Computed values

Mg4 Ni1 O5 in P$\bar{3}$m1, #164, temperature: 300 by r2SCAN+U (remark: without scattering by spins) → directionally averaged isotopically pure lattice thermal conductivity κ$_{lat}$ at 300 K from the Boltzmann transport equation with r²SCAN+U 24.37 W/(m K)
Mg4 O5 V1 in P$\bar{3}$m1, #164, temperature: 300 by r2SCAN+U (remark: without scattering by spins) → directionally averaged isotopically pure lattice thermal conductivity κ$_{lat}$ at 300 K from the Boltzmann transport equation with r²SCAN+U 27.49 W/(m K)
(VO)2P2O7 in Pbcn by r2SCAN+U (remark: without scattering by spins) → directionally averaged isotopically pure lattice thermal conductivity κ$_{lat}$ at 300 K from the Boltzmann transport equation with r²SCAN+U 7.23 W/(m K)